Computed values

At the PBEsol level, BiNbO4 [C2/c] shows a transverse sound velocity v_t of the polycrystalline aggregate of 2.677 km s⁻¹ and a Debye temperature from elastic constants of 380.1 K.
At the HSE06 level, a Ti_i^0 center in Ti5Al2N3 [R-3m] (supercell of 40 atoms) shows a DOS within ~0.4 eV of E_F of 0.350 states/eV per atom.
According to r2SCAN, an As_Al center (next to 1 N) in Al8C3N4 [R-3m] (site fraction 1/24) has a DOS within ~0.4 eV of E_F of 0.124 states/eV per atom.
At the r2SCAN level, MgHgZn4Te6 [Cm] shows a lattice parameter a of 16.41 angstrom, a b of 4.398 angstrom, a length of lattice vector c of 10.53 angstrom and an angle β between the conventional lattice vectors a and c of 105.7 degrees.